crystal & symmetry & theory & result \\
\hline
RbBeUS$_{4}$ & P2$_{1}$/m, monoclinic & r²SCAN & density of states effective mass for electrons 5.1 m0; effective density of states in the conduction band at 300 K 2.9e+20 cm^-3; ΔE to next CB (same spin) 0.26 eV; hole effective mass m$_{p}$* 0.46 m0; m$_{dh}$* 0.92 m0; valence band effective density of states N$_{v}$ at 300 K 2.2e+19 cm^-3 \\
ZnInF$_{5}$ & C2/c, monoclinic & r²SCAN & density of states effective mass for electrons 0.46 m0; effective density of states in the conduction band at 300 K 7.8e+18 cm^-3; gap to the next-higher conduction band 3.04 eV; hole effective mass m$_{p}$* 2.4 m0; m$_{dh}$* 4.6 m0; valence band effective density of states N$_{v}$ at 300 K 2.5e+20 cm^-3 \\
Ca$_{3}$Fe$_{2}$Re$_{2}$O$_{12}$ & P1, triclinic & r2SCAN+U & density of states effective mass for electrons 6.4 m0; effective density of states in the conduction band at 300 K 4.1e+20 cm^-3; ΔE to next CB (same spin) 0.02 eV; hole effective mass m$_{p}$* 8.4 m0; m$_{dh}$* 9.3 m0; valence band effective density of states N$_{v}$ at 300 K 7.1e+20 cm^-3 \\
Cu$_{2}$InGaTe$_{2}$Se$_{2}$ & C2, monoclinic & r2SCAN+rVV10 & density of states effective mass for electrons 0.062 m0; effective density of states in the conduction band at 300 K 3.9e+17 cm^-3; gap to the next-higher conduction band 1.30 eV; hole effective mass m$_{p}$* 0.57 m0; m$_{dh}$* 0.95 m0; valence band effective density of states N$_{v}$ at 300 K 2.3e+19 cm^-3 \\
Cu$_{2}$AuF$_{6}$ & C2/c, monoclinic & r²SCAN & density of states effective mass for electrons 8.3 m0; effective density of states in the conduction band at 300 K 6e+20 cm^-3; ΔE to next CB (same spin) 0.06 eV; hole effective mass m$_{p}$* 43 m0; m$_{dh}$* 19 m0; valence band effective density of states N$_{v}$ at 300 K 2e+21 cm^-3 \\
C$_{6}$H$_{11}$BrO$_{2}$ & P2$_{1}$/c, monoclinic & r2SCAN+rVV10 & density of states effective mass for electrons 7.2 m0; effective density of states in the conduction band at 300 K 4.8e+20 cm^-3; gap to the next-higher conduction band 0.00 eV; hole effective mass m$_{p}$* 7.9 m0; m$_{dh}$* 12 m0; valence band effective density of states N$_{v}$ at 300 K 1e+21 cm^-3 \\
Cs4 Te8 U1 Y3 & R-3m & r2SCAN+rVV10 & density of states effective mass for electrons 0.67 m0; effective density of states in the conduction band at 300 K 1.4e+19 cm^-3; ΔE to next CB (same spin) 0.00 eV; energy separation to the opposite-spin conduction band minimum 0.09 eV; hole effective mass m$_{p}$* 8.2 m0; m$_{dh}$* 3.4 m0 \\
C8H16Ag2N8Pt & P-1 & r2SCAN+rVV10 & density of states effective mass for electrons 2.3 m0; effective density of states in the conduction band at 300 K 8.7e+19 cm^-3; gap to the next-higher conduction band 0.23 eV; hole effective mass m$_{p}$* 0.70 m0; m$_{dh}$* 4.0 m0; valence band effective density of states N$_{v}$ at 300 K 2e+20 cm^-3 \\
wurtzite-stannite copper cadmium germanium sulfide & Pmn2$_{1}$, orthorhombic & r²SCAN & density of states effective mass for electrons 0.16 m0; effective density of states in the conduction band at 300 K 1.6e+18 cm^-3; gap to the next-higher conduction band 0.61 eV; hole effective mass m$_{p}$* 1.0 m0; m$_{dh}$* 1.2 m0; valence band effective density of states N$_{v}$ at 300 K 3.5e+19 cm^-3 \\
K2AuP & Cmcm & r2SCAN+rVV10 & density of states effective mass for electrons 0.40 m0; effective density of states in the conduction band at 300 K 6.4e+18 cm^-3; gap to the next-higher conduction band 0.66 eV; hole effective mass m$_{p}$* 2.4 m0; m$_{dh}$* 3.0 m0; valence band effective density of states N$_{v}$ at 300 K 1.3e+20 cm^-3 \\
Rb$_{3}$K$_{3}$PbBr$_{8}$ & R$\bar{3}$m, rhombohedral & r2SCAN+rVV10 & density of states effective mass for electrons 1.0 m0; effective density of states in the conduction band at 300 K 2.6e+19 cm^-3; gap to the next-higher conduction band 0.42 eV; hole effective mass m$_{p}$* 5.0 m0; m$_{dh}$* 10 m0; valence band effective density of states N$_{v}$ at 300 K 8e+20 cm^-3 \\
Li$_{2}$AgBiCl$_{6}$ & R3, rhombohedral & r²SCAN & density of states effective mass for electrons 0.95 m0; effective density of states in the conduction band at 300 K 2.3e+19 cm^-3; gap to the next-higher conduction band 0.79 eV; hole effective mass m$_{p}$* 4.4 m0; m$_{dh}$* 8.5 m0; valence band effective density of states N$_{v}$ at 300 K 6.2e+20 cm^-3 \\
HgMnS$_{2}$ & R$\bar{3}$m, rhombohedral & r²SCAN & density of states effective mass for electrons 3.9 m0; effective density of states in the conduction band at 300 K 1.9e+20 cm^-3; ΔE to next CB (same spin) 0.27 eV; hole effective mass m$_{p}$* 0.38 m0; m$_{dh}$* 2.5 m0; valence band effective density of states N$_{v}$ at 300 K 1e+20 cm^-3 \\
Na5Fe3F14 & P21/c & r2SCAN+U & density of states effective mass for electrons 18 m0; effective density of states in the conduction band at 300 K 2e+21 cm^-3; ΔE to next CB (same spin) 0.00 eV; energy separation to the opposite-spin conduction band minimum 0.25 eV; hole effective mass m$_{p}$* 36 m0; m$_{dh}$* 12 m0 \\
C5H6N2OSe & P21/c & r2SCAN+rVV10 & density of states effective mass for electrons 5.9 m0; effective density of states in the conduction band at 300 K 3.6e+20 cm^-3; gap to the next-higher conduction band 0.00 eV; hole effective mass m$_{p}$* 2.1 m0; m$_{dh}$* 2.2 m0; valence band effective density of states N$_{v}$ at 300 K 8.2e+19 cm^-3 \\
C$_{14}$H$_{7}$Cl$_{2}$FN$_{2}$O$_{3}$ & P$\bar{1}$, triclinic & r2SCAN+rVV10 & density of states effective mass for electrons 7.5 m0; effective density of states in the conduction band at 300 K 5.2e+20 cm^-3; gap to the next-higher conduction band 0.14 eV; hole effective mass m$_{p}$* 8.4 m0; m$_{dh}$* 7.7 m0; valence band effective density of states N$_{v}$ at 300 K 5.4e+20 cm^-3 \\
PtGeAs & Pbca, orthorhombic & r²SCAN & density of states effective mass for electrons 1.7 m0; effective density of states in the conduction band at 300 K 5.5e+19 cm^-3; gap to the next-higher conduction band 0.00 eV; hole effective mass m$_{p}$* 0.23 m0; m$_{dh}$* 0.28 m0; valence band effective density of states N$_{v}$ at 300 K 3.7e+18 cm^-3 \\
C$_{13}$H$_{15}$N$_{3}$O$_{2}$S & P$\bar{1}$, triclinic & r2SCAN+rVV10 & density of states effective mass for electrons 12 m0; effective density of states in the conduction band at 300 K 1.1e+21 cm^-3; gap to the next-higher conduction band 0.00 eV; hole effective mass m$_{p}$* 11 m0; m$_{dh}$* 8.4 m0; valence band effective density of states N$_{v}$ at 300 K 6.1e+20 cm^-3 \\
Dy2CuGe4O12 & P-1 & r²SCAN & density of states effective mass for electrons 6.9 m0; effective density of states in the conduction band at 300 K 4.5e+20 cm^-3; ΔE to next CB (same spin) 1.48 eV; energy separation to the opposite-spin conduction band minimum 1.41 eV; hole effective mass m$_{p}$* 3.7 m0; m$_{dh}$* 4.0 m0 \\
C$_{5}$H$_{9}$Al$_{3}$FN$_{2}$O$_{12}$P$_{3}$ & P$\bar{1}$, triclinic & r2SCAN+rVV10 & density of states effective mass for electrons 8.9 m0; effective density of states in the conduction band at 300 K 6.7e+20 cm^-3; gap to the next-higher conduction band 0.20 eV; m$_{dh}$* 19 m0; valence band effective density of states N$_{v}$ at 300 K 2.1e+21 cm^-3; splitting of the top two valence bands 0.20 eV \\
In2TiF8 & C2/m & r2SCAN+U+rVV10 & density of states effective mass for electrons 0.88 m0; effective density of states in the conduction band at 300 K 2.1e+19 cm^-3; gap to the next-higher conduction band 0.59 eV; hole effective mass m$_{p}$* 1.6 m0; m$_{dh}$* 4.5 m0; valence band effective density of states N$_{v}$ at 300 K 2.4e+20 cm^-3 \\
CsAlSiO4 & Pna21 & r²SCAN & density of states effective mass for electrons 0.44 m0; effective density of states in the conduction band at 300 K 7.2e+18 cm^-3; gap to the next-higher conduction band 1.18 eV; hole effective mass m$_{p}$* 3.3 m0; m$_{dh}$* 5.6 m0; valence band effective density of states N$_{v}$ at 300 K 3.3e+20 cm^-3 \\
K$_{4}$NpPu$_{3}$O$_{8}$ & R$\bar{3}$m, rhombohedral & r²SCAN & density of states effective mass for electrons 21 m0; effective density of states in the conduction band at 300 K 2.4e+21 cm^-3; ΔE to next CB (same spin) 0.00 eV; hole effective mass m$_{p}$* 23 m0; m$_{dh}$* 24 m0; valence band effective density of states N$_{v}$ at 300 K 2.9e+21 cm^-3 \\
Fr3Ca2H7 & I4/mmm & r²SCAN & density of states effective mass for electrons 1.9 m0; effective density of states in the conduction band at 300 K 6.7e+19 cm^-3; gap to the next-higher conduction band 0.45 eV; hole effective mass m$_{p}$* 1.2 m0; m$_{dh}$* 2.8 m0; valence band effective density of states N$_{v}$ at 300 K 1.2e+20 cm^-3 \\